La3As2Se (Immm)
functional: r2SCAN meta-GGA
net magnetization: 0.00 μ_B/atom

(11$\bar{1}$) alpha-Bi$_{2}$O$_{3}$ surface (P2$_{1}$/c)
functional: r2SCAN meta-GGA
surface formation energy: 0.35 J/m^2

Ge6Si6PS26 (P1)
functional: r²SCANh
formation energy from the elements: -0.53 eV atom⁻¹

LaCu$_{3}$ (Immm)
functional: r²SCAN+rVV10
crystallographic density D$_{x}$: 8.03 g cm⁻³
energy above the lowest-energy combination of other phases: 39 meV/atom
cohesive energy per atom: 4.27 eV atom⁻¹
DOS at the Fermi level: 0.70 per eV per atom

(114) Y$_{3}$Ge$_{4}$ surface (Cmcm)
functional: r²SCAN+rVV10
work function φ: 3.63 eV

ordered Sr$_{0.25}$Ca$_{0.75}$Se$_{0.5}$S$_{0.5}$ (I4/mmm)
functional: r²SCAN+rVV10
bulk elastic modulus: 56 GPa

ZnAl$_{4}$Se$_{3}$ (Pmn2$_{1}$)
functional: r²SCAN+rVV10
crystallographic density D$_{x}$: 3.57 g cm⁻³
energy above the lowest-energy combination of other phases: 292 meV/atom
cohesive energy per atom: 3.44 eV atom⁻¹

LuMo(PO$_{4}$)$_{3}$ (R3c)
functional: HSE06 hybrid DFT
theoretical energy band gap: 2.63 eV

GeTe (R-3m), (0001) surface
functional: r²SCAN+rVV10
surface formation energy: 0.15 J/m^2

CsIr$_{4}$Ga$_{2}$Al$_{2}$ (P4/nmm)
functional: r²SCAN+rVV10
formation energy from the elements: -0.58 eV atom⁻¹

Hf$_{8}$TaTlGa$_{2}$C$_{6}$Bi$_{2}$ (R$\bar{3}$m)
functional: r²SCAN+rVV10
net magnetization: 0.00 μ_B/atom

(010) Mn$_{2}$B surface (Cmcm), slab: large
functional: r2SCAN meta-GGA
ΔE_H* (r2SCAN): -0.62 eV
ΔE_Cl* (r2SCAN): -2.13 eV
r2SCAN-calculated ΔΔE_ads(H − Cl): 1.50 eV

ordered Sc$_{0.25}$Ga$_{0.75}$N (Cmcm)
functional: HSE06 hybrid DFT
net magnetization: 0.00 μ_B/atom

TiWFe$_{4}$Al$_{2}$ (P4/mmm)
functional: r²SCANh
volume per atom: 11.9 A^3/atom

Na$_{2}$Ga$_{2}$SiSe$_{6}$ (I4/mcm)
functional: r²SCAN+rVV10, with faces that a learned potential relaxed and DFT didn't
nanoparticle formation energy ΔE$_{f}$ at a size of 5 nm, using slab models relaxed only with a machine-learned interatomic potential: -0.806 eV atom⁻¹

Sr$_{3}$LaSc$_{8}$O$_{16}$ (Pm)
functional: r2SCAN meta-GGA
net magnetization: 0.00 μ_B/atom

LiRhSi$_{2}$O$_{6}$ (C2/c)
functional: TASK
TASK-calculated energy separation between the lowest direct gap and the fundamental gap: 0.00 eV

Mg3Be8SnTe12 (P1)
functional: HSEsol
formation energy from the elements: -0.52 eV atom⁻¹

Th2SiC (P63/mmc), (21-30) surface
functional: r2SCAN meta-GGA
remark: perhaps lowered by a distortion
surface formation energy: 0.45 J/m^2

SmHfTaO6 (P212121)
functional: HSE06 hybrid DFT
remark: 4f levels left out
theoretical smallest direct band-gap energy E$_{g}$,dir: 5.86 eV

CuZnGeO$_{4}$ (P4$_{1}$22)
functional: HSE06 hybrid DFT
formation energy from the elements: -1.39 eV atom⁻¹

HfV$_{2}$MoO$_{10}$ (Pmn2$_{1}$)
functional: HSE06 hybrid DFT
theoretical smallest direct band-gap energy E$_{g}$,dir: 3.44 eV

(100) Mo$_{2}$MnSi$_{2}$ surface (P4/mbm)
functional: r2SCAN meta-GGA
work function φ: 4.25 eV

Be$_{4}$BPS$_{4}$ (R3m)
functional: HISS
theoretical bandgap energy E$_{g}$ from HISS: 3.85 eV
offset of the lowest direct gap above the band gap calculated with HISS: 1.06 eV